Computed values

crystal & space group & case & method & remark & result \\
\hline
L21 NbCo₂Sn & - & - & DFT (r2SCAN) & doubtful: two programs disagree under PBEsol & 589 nm extinction coefficient 2.641 \\
RuNi3Ge2Si2 & Amm2 & -1% uniaxial strain along [010] & SG4 & - & average DOS within approximately ±0.2 eV of the Fermi level 0.221 states/eV per atom \\
ReFe₂Si₃ & Cmmm & at the lattice parameters of MnFe₂Si₃ & DFT (r2SCAN) & doubtful & orbital moment of the most magnetic element 0.027 μ_B \\
Cr₃Sn & Pm3̄n & at the lattice parameters of Mo₃Sn & WC & - & average DOS within approximately ±0.2 eV of the Fermi level 1.295 states/eV per atom; maximum local spin moment 0.000 μ_B \\